DFT results

Cl-covered Ta(110) (0.8 Cl atoms per nm² on the terrace), etch step *TaCl2 + *Cl → TaCl3(g) (the Ta is an adatom, and takes Cl from the terrace), 1.23 nm² supercell | r²SCAN+rVV10 (remark: the saddle may be that of another motion) | zero-point correction to the activation barrier -0.01 eV
theta-aluminum oxide, Mn interstitial defect ($\mathrm{Mn_{i}}$), most stable configuration on the diffusion path | r²SCAN (remark: not checked against measurements) | relaxation volume (charge +2, Fermi level at the valence band top) 16.5 Å³ | relaxation volume (charge +2, Fermi level at the conduction band bottom) 30.9 Å³
slab model of the orthorhombic Pca21 HfO$_{2}$ (101) surface (free-standing, 8 cation layers), c as the polar axis, uptake of 3 H$_{2}$O per surface plus transfer of 1 H⁺ from the positive to the negative surface, cell area 36 Å² | LDA on r²SCAN+rVV10 geometries (remark: not checked against measurements; the bare film is only metastable) | energy change from the bare film (per cell, taking up H2O, negative if favorable) -12.025 eV
interstitial H near the a-HfO$_{2}$/a-SiO$_{2}$ interface, amorphous HfO$_{2}$ layer, 0.1 Å away from interface 1, bonded to 1 oxygen when the charge is +1 and to 1 silicon when it is -1 | HSE (remark: one site in one model; a metastable level; the H stays a proton, with its electrons on the stack's own atoms; this method missed its lab check; includes rebonding) | vertical level above valence band of amorphous HfO2 (charge 0 to +1) 3.27 eV | relaxation energy after the vertical transition (charge 0 to +1) 1.67 eV | mass-weighted displacement ΔQ between the charge states (+1/0) 15.4 amu^½ Å
Si$_{2}$N$_{2}$O (disilicon dinitride oxide) (space group Cmc2$_{1}$), Cl diffusing interstitially, path: the lowest for long-range travel along one line, charge +1 | r²SCAN (remark: not checked against measurements) | migration barrier 0.76 eV | migration volume (positive if pressure raises the barrier) -0.7 Å³ | slope of the migration barrier with tensile biaxial strain in the (001) plane -43 meV/% | slope of the migration barrier with tensile strain under uniaxial stress along [100] 3 meV/%
a-InZnO (In:Zn = 1:5), Zn atom (neighbours O at 1.97, 2.01 and 2.03 Å; H at 1.67 Å; nearest metal Zn at 2.67 Å; 1.67 Å from the defect) at an O vacancy holding one H (charge +1; as H on metal; the missing O was bonded to 4 Zn; nearest metals Zn at 1.9 Å, Zn at 2.0 Å, Zn at 2.2 Å, Zn at 2.3 Å and Zn at 2.7 Å) | HSE06 ΔSCF on r²SCAN geometries (remark: not checked against measurements; a learned potential made the glass; without the cell's charged background, about 0.2 eV higher per unit of positive charge) | core-level Zn 2p binding-energy shift (relative to its element's mean in the defect-free film) 0.36 eV
SiC (silicon carbide) (space group P6$_{3}$mc), Li_i at the 30° Si-core Shockley partial in the basal plane, 4H polytype, Burgers vector 1/3⟨1-100⟩, line along ⟨11-20⟩, glide plane (0001), core structure: glide set, with its core atoms paired along the line, one defect per 12.3 Å of line | r²SCAN (remark: this method missed its lab check in Si) | binding energy to the dislocation (positive if they attract, Fermi level 0.44 eV above the valence band) 0.86 eV | binding energy to the dislocation (positive if they attract, Fermi level 2.44 eV above the valence band) 0.86 eV
amorphous 2:1:2 indium-gallium-zinc oxide, O atom (bonded to 2 In and 2 Zn; 2.36 Å from the defect) at an O vacancy (charge +2; the missing O was bonded to 2 In, 1 Ga and 1 Zn; nearest metals Ga at 1.6 Å, Zn at 1.9 Å, In at 2.5 Å, In at 2.7 Å and In at 3.3 Å) | r²SCAN (remark: not checked against measurements; a learned potential made the glass; includes a lasting rearrangement of the glass; without the cell's charged background, about 0.2 eV higher per unit of positive charge; with the core hole its sign may differ) | initial-state O 1s binding-energy shift (relative to its element's mean in the defect-free film) -0.24 eV | initial-state O 1s binding-energy shift (relative to the same atom without the defect) 0.39 eV
gas-phase ligand-exchange reaction AlH$_{2}$Cl + SiH$_{4}$ → AlH$_{3}$ + SiH$_{3}$Cl | ωB97X-D3(BJ) | Al-H distance (new bond in the first product) 1.59 Å | Al-H Mayer bond order (new bond in the first product) 0.95 | Hirshfeld charge on the Al in the first product 0.49 e | Si-Cl distance (new bond in the second product) 2.05 Å | Si-Cl Mayer bond order (new bond in the second product) 1.13 | Hirshfeld charge on the Si in the second product 0.34 e
SiH$_{3}$Cl* → SiH$_{2}$Cl* + H* on Si-terminated PtSi(011) (b < a < c) with 15.8 Si nm⁻² preadsorbed, supercell area of 1.58 nm² | rev-vdW-DF2 (remark: this method missed its lab check on clean surfaces' barriers; the search may have missed a lower arrangement of the layer; the clean surface was searched harder than the layer) | energy of the transition state less that on the clean surface, both relative to the gas 0.19 eV
wurtzite aluminum nitride (space group P6$_{3}$mc), Si-Zn pair (SiAl–ZnAl), charge 0, C1 symmetry, atom: the defect's Si, with 4 N as neighbours | HSE06 at r²SCAN's lattice | single-atom (Einstein) wavenumber (stiffest axis, with all other atoms held) 591 cm-1
Si$_{0.5}$Ge$_{0.5}$(100)-(2×1) with the dangling bond of every dimer atom saturated by one H, C atom (in C2H5Zn; bonded to 2 H, C and Zn) of the adsorbed product of the step Si-H* + ZnEt2 → Si-ZnEt* + C2H6, surface concentration Γ = 0.82 nm⁻² | r²SCAN+rVV10 (remark: one random arrangement of the alloy; the product may have lower forms) | shortest bond length C-H 1.09 Å | longest bond length C-H 1.10 Å | bond length C-C 1.53 Å | bond length C-Zn 1.94 Å | height above the adsorbate-free surface's top heavy atom 3.6 Å
chlorine-passivated Si(100)-2×1 surface with a single Cl on every dimer atom, surface Si atom (bonded to 3 Si, and to Si of the adsorbate; 1.9 Å below the adsorbate-free surface's top heavy atom) beside reacted SiCl2 (turned into Cl3Si (with Cl from the slab, on Si)), surface concentration Γ = 0.85 nm⁻² | HSE06 ΔSCF on r²SCAN+rVV10 geometries (remark: its lab check passed, but had no case like this; other products may be lower) | core-level Si 2p3/2 binding energy (from the vacuum level of the adsorbate-free surface, calibrated to one measured line) 105.24 eV | core-level Si 2p3/2 binding-energy shift (relative to the substrate's own line) 0.16 eV
CoSi$_{2}$(110) (Co/Si termination) with an N,N'-dimethylacetamidinate adlayer, 1.62 nm² cell, Me-amd: N,N'-dimethylacetamidinate | rev-vdW-DF2 (remark: not checked against measurements) | mean formation energy per adsorbate (0.6 per nm², against CH4(g), NH3(g) and H2(g)) 2.71 eV | mean formation energy per adsorbate (1.2 per nm², against CH4(g), NH3(g) and H2(g)) 2.77 eV | mean formation energy per adsorbate (1.9 per nm², against CH4(g), NH3(g) and H2(g)) 2.82 eV | mean formation energy per adsorbate (2.5 per nm², against CH4(g), NH3(g) and H2(g)) 2.86 eV | mean formation energy per adsorbate (3.1 per nm², against CH4(g), NH3(g) and H2(g)) 3.04 eV | mean formation energy per adsorbate (3.7 per nm², against CH4(g), NH3(g) and H2(g)) 3.38 eV
Ru atom inserted into amorphous MgAl$_{2}$O$_{4}$, defect charge +4, E$_{F}$ at mid-gap, mean over cells (lowest-energy site in each) | DD-PBE0 on r²SCAN geometries (remark: not checked against measurements; a learned potential made the glass) | solution energy (against a free Ru atom) 0.00 eV
PdCl$_{2}$ in its bulk form (space group Pnnm), etch reaction PdCl2(s) + 2 CH3CN(g) → PdCl2(CH3CN)2(g) | RPBE//r²SCAN+rVV10 (remark: only r2SCAN+rVV10 has a lab check's verdict) | overall reaction energy per atom removed -0.57 eV
La–Ce co-doped polar o-phase Hf$_{0.5}$Zr$_{0.5}$O$_{2}$ (Pca2_1) with La on 6.25% and Ce on 3.12% of cation sites, compensated by vacancies on 1.56% of O sites, stress-free, single Zr$_{15}$Hf$_{14}$La$_{2}$CeO$_{63}$ special quasirandom structure, lowest-barrier path found without constraints for polarization reversal in 32 formula units | HSE06 on r²SCAN+rVV10 geometries (remark: not checked against measurements) | switching barrier 33.9 meV per formula unit
amorphous In-Ga-Zn oxide (In:Ga:Zn = 1:4:1), Zn atom (bonded to 5 O; to 4 O without the defect; 2.73 Å from the defect) at interstitial H (charge -1; as a hydroxyl; nearest metals Ga at 2.5 Å, Zn at 2.5 Å, Ga at 2.5 Å, Ga at 2.5 Å and Ga at 2.7 Å) | HSE06 on r²SCAN geometries (remark: such values missed their lab check; a learned potential made the glass; metals trap two of the electrons, and in HSE06 such forms are almost never as stable as charge +1; includes a lasting rearrangement of the glass; the sign means little, as η is near 1) | quadrupole coupling C_Q of ⁶⁷Zn -25.4 MHz
α-cristobalite SiO2(101) with 4.9 NH2 per nm², etch step (*O)3SiF + HF(g) + HF(g) → (*O)2SiF2 + *OH + HF(g) (HF breaking the Si-O back bond, with a second HF as the proton's relay), 1.63 nm² cell | HSE06-D3(BJ)//r²SCAN+rVV10 (remark: the surface is metastable, as it has a lower form) | calculated gap of the thin slab with its surface states (before the step) 5.92 eV | highest occupied level of the slab (before the step, relative to vacuum) -6.62 eV | lowest unoccupied level of the slab (before the step, relative to vacuum) -0.70 eV | calculated gap of the thin slab with its surface states (after the step, with any gaseous product gone) 5.99 eV | highest occupied level of the slab (after the step, with any gaseous product gone, relative to vacuum) -6.78 eV | lowest unoccupied level of the slab (after the step, with any gaseous product gone, relative to vacuum) -0.80 eV
C (carbon) (space group Fd$\bar{3}$m), Be-Sn pair (BeC–SnC), charge -1, spin 1/2, about C3v symmetry, nucleus: Sn with 6 C at 1.93 to 2.46 Å and 1 Be at 1.96 Å, part of the defect, 1.96 Å from the atom with the most spin | DD-PBE0 on HSE06 geometries | net spin on the atom (in its Voronoi cell) 0.201 electrons
Ir (space group Fm-3m), free-standing 2.15 nm diameter [110] nanowire, 69 atoms per repeat | r²SCAN (remark: this method missed its lab check on elements' work functions) | work function 5.40 eV
amorphous In-Ga-Zn oxide (In:Ga:Zn = 1:1:2), O atom (bonded to 2 In and 2 Zn; 2.94 Å from the defect) at interstitial H (charge -1; as H on metal; nearest metals Ga at 1.7 Å, In at 1.9 Å, Zn at 2.8 Å, Zn at 2.9 Å and Zn at 3.2 Å) | HSE06 on r²SCAN geometries (remark: such values missed their lab check; a learned potential made the glass; usually not the lowest form at this charge) | quadrupole coupling C_Q of ¹⁷O -2.57 MHz
P21/c ZrO$_{2}$ co-doped with 3.12% La and 3.12% Sc on the cation sublattice, charge-compensated by vacancies on 1.56% of O sites, zero stress, one Zr$_{30}$LaScO$_{63}$ special quasirandom structure (SQS) | GGA-PBEsol (remark: not checked against measurements) | shortest edge of the pseudocubic cell 5.140 Å | middle edge of the pseudocubic cell 5.221 Å | longest edge of the pseudocubic cell 5.305 Å
ZrSiO$_{4}$ (zirconium orthosilicate) (space group I4$_{1}$/amd), N-vacancy pair (NO–VO), charge +2, spin 1/2, about Cs symmetry, nucleus: Zr with 6 O at 2.01 to 2.22 Å and 1 N at 2.28 Å, 2.28 Å from the atom with the most spin | HSE | quadrupole coupling eQVzz/h of ⁹¹Zr -59.8 MHz | field-gradient asymmetry η 0.17 | net spin on the atom (in its Voronoi cell) -0.014 electrons | net s spin on the atom (in its PAW sphere) -0.003 electrons | net p spin on the atom (in its PAW sphere) -0.001 electrons | net d spin on the atom (in its PAW sphere) -0.011 electrons
bare TiN(100), reaction Zr(NEtMe)4 → Zr(NEtMe)3* + NEtMe* (dissociative adsorption), 1.16 nm² cell | RPBE//r²SCAN+rVV10 (remark: r2SCAN+rVV10 missed its lab check on barriers; a higher saddle may lie on the way; crowded by its periodic images; the saddle covers only a later part of the step) | activation barrier (from the adsorbed state) 1.04 eV | transition-state energy (relative to the separated reactants) 2.32 eV | overall barrier (largest rise from any state to a later one) 2.32 eV
Ge(111), with one H on each top Ge atom, after replacing 2.4 H per nm² by F, reaction H(surface) + 1/2 F2(g) → F(surface) + 1/2 H2(g), 1.25 nm² cell | rev-vdW-DF2//r²SCAN+rVV10 (remark: r2SCAN+rVV10 missed its lab check on metals) | mean reaction energy (from zero up to this coverage) -3.12 eV
AlAs (space group F-43m), Al vacancy at the As core of the 30° Shockley partial, Burgers vector 1/6⟨112⟩, line along ⟨110⟩, glide plane (111), core structure: glide set, with its core atoms paired along the line, one defect per 16.1 Å of line | HSE06 on r²SCAN geometries (remark: not checked against measurements; includes the potential of a charged line, which depends on the cell) | transition level above the bulk valence band (+1/-1, at the core) 0.92 eV | transition level above the bulk valence band (-1/-2, at the core) 0.95 eV
solution-phase equilibrium SO$_{4}$²⁻ + [VO(H$_{2}$O)$_{5}$]²⁺ ⇌ [VO(SO$_{4}$)(H$_{2}$O)$_{4}$]⁰ + H$_{2}$O (solvent: water), ligand, in any protonation state: sulfate | ωB97M-V/SMD//B3LYP-D4 with no outer waters (remark: this method missed its lab check; the method's mean absolute error on like measurements is 9.3 log units) | log10 of the binding constant at 25 °C 14.6 | standard Gibbs energy of reaction at 25 °C -83.6 kJ/mol
bare anatase TiO2(101), ordered monolayer of the carboxylic acid C7H5F9O2 (R-COOH → RCOO* + H*, R = 1H,1H,2H,2H-perfluorohexyl, H* on a surface anion), 3.45 molecules per nm², 2 per cell | rev-vdW-DF2 (remark: this kind of calculation missed its lab check; such changes were mostly too negative) | change in work function on coating (the step in the vacuum level, with no band bending) 0.60 eV
interstitial atom of H sitting inside the free-standing GaS monolayer | rev-vdW-DF2 (remark: not checked against measurements) | binding energy of the free neutral atom to the sheet (positive if bound) 0.83 eV
SiCl* → Cl* + Si* on Rh(100) | r²SCAN+rVV10//rev-vdW-DF2 (remark: the same calculation in rev-vdW-DF2 missed its lab check) | activation barrier from the adsorbed reactant 0.82 eV
hexagonal gallium(III) nitride, substitutional B on the N site (BN), defect charge -1, spin moment 1 μ$_{B}$, n$_{def}$ = 1×10²⁰ cm⁻³, scattering by free carriers excluded, direction-averaged | r²SCAN + T-matrix and Boltzmann transport (remark: this method missed its lab check on dopants that give free carriers; the defect's scattering is probably a little low; leaves out scattering by the defect's spin or reorientation; the change in the bonds probably reaches beyond the atoms calculated) | lattice thermal conductivity at 300 K (with only the defect's force-constant change) 102 W/(m K)